Computed values

[DFT (r2SCAN)] In4CdP4S (space group R3m, No. 160), temperature: 300: c-axis lattice thermal conductivity at 300 K from the Boltzmann transport equation with r2SCAN = 16.65 W/m·K